First-principles data

- ordered ZnSn<sub>0.25</sub>Ge<sub>0.75</sub>N<sub>2</sub> [P1, triclinic]: r²SCAN volume 11.9 Å³ per atom